Calculated properties

reaction TiF4(g) + 3 SiCl4(g) + 6 H2(g) → TiSi2(s) + SiF4(g) + 12 HCl(g)
functional: optB88-vdW//rev-vdW-DF2
remark: this method missed its lab check, putting depositions too far uphill
reaction energy (electronic): 8.71 eV
thermodynamic driving force as ΔG of reaction at 200 °C, each gas at 1 bar: 6.49 eV
thermodynamic driving force as ΔG of reaction at 300 °C, each gas at 1 bar: 6.02 eV
thermodynamic driving force as ΔG of reaction at 400 °C, each gas at 1 bar: 5.55 eV

a-SiO₂ (4.1 OH/nm²), N atom (in a molecule with no bond to the surface; bonded to 2 C and Si) of intact adsorbed SiH2(NEt2)2, surface concentration Γ = 0.69 nm⁻²
functional: PBEsol ΔSCF on r²SCAN+rVV10 geometries
remark: not checked against measurements; one small patch, and a learned potential made the glass; the surface is metastable, as it has a lower form
core-level N 1s binding-energy shift (relative to N bonded to 2 C and Si in gaseous SiH2(NEt2)2): -0.08 eV

the gas-phase dissociative ionization e⁻ + BCl(OH)2 → BCl(OH) + OH⁺ + 2 e⁻
functional: CCSD(T)//ωB97X-D3(BJ)
remark: not checked against measurements
0 K thermochemical threshold energy: 19.21 eV

amorphous indium gallium zinc oxide with an atomic ratio of In:Ga:Zn = 10:1:1, O atom (bonded to 4 In; 2.93 Å from the defect) at interstitial H (charge +1; as a hydroxyl; nearest metals In at 2.5 Å, In at 2.6 Å, In at 2.6 Å, In at 2.9 Å and In at 3.1 Å)
functional: DFT (r2SCAN)
remark: such values missed their lab check; a learned potential made the glass
¹⁷O quadrupolar coupling constant C_Q: 2.09 MHz
quadrupole asymmetry parameter η: 0.88

gas-phase reaction Hf(N(CH3)2)3Cp + Si(NH2)4 → Hf(NHSi(NH2)3)(N(CH3)2)2Cp + HN(CH3)2, second reactant: a molecular model of an amino group; surface modeled: silicon nitride
functional: ωB97M-V//ωB97X-D3(BJ)
remark: not checked against measurements; the new group bends back onto the metal, which a surface may not allow
heat of reaction ΔH at 298 K: -24.4 kJ mol⁻¹
reaction free energy ΔG at 100 °C and 1 bar: -15.2 kJ mol⁻¹
reaction free energy ΔG at 200 °C and 1 bar: -12.7 kJ mol⁻¹
reaction free energy ΔG at 300 °C and 1 bar: -10.2 kJ mol⁻¹
reaction free energy ΔG at 400 °C and 1 bar: -7.7 kJ mol⁻¹

Mo adatom on Mo/Si-terminated A15 Mo3Si(211), unreconstructed surface, lowest-energy termination
functional: DFT (r2SCAN)
remark: not checked against measurements; this ideal face wouldn't be stable in equilibrium
effective formation energy E_f,eff at T = 300 °C, referenced to the stoichiometric bulk: 0.87 eV

unsupported 6-cation-layer (001) slab cleaved from ferroelectric o-Hf₀.₅Zr₀.₅O₂ (Pca21), polar axis c, Hf and Zr in alternate planes, 1×2 cell, with 2 × (OH⁻ added on the positive face and H⁺ added on the negative face), doped with 1 Sr for Hf and 1 O vacancy per 53 Å² cell, dopants in the outermost cation layer at the polarization's positive face
functional: LDA on r²SCAN+rVV10 geometries
remark: not checked against measurements; includes a lasting rearrangement of the host; sensitive to the arrangement of H
dopant-induced shift in the vacuum-level step ΔE_vac (P+ surface minus P− surface): 0.51 eV

a 6-atom Al cluster on Ti(0001), lowest form found, unreacted with the surface
functional: DFT (PBEsol)
remark: the same calculation in r2SCAN+rVV10 missed its lab check; a larger cell may hold a lower, longer shape; rests on an intact structure that is metastable against reacting with the surface; the program warned about an electronic state; the slab's magnetism may be an artefact
binding energy per atom relative to isolated adatoms (positive = bound): 0.31 eV
energy cost of splitting off one atom as an isolated adatom: 0.41 eV
energy per atom above the bulk-metal reference: -0.42 eV
E_bind per atom, free-atom reference (positive = stable): 4.23 eV
fragmentation energy into adsorbed clusters of 4 and 2 atoms: 0.63 eV
fragmentation energy into adsorbed clusters of 3 and 3 atoms: 0.63 eV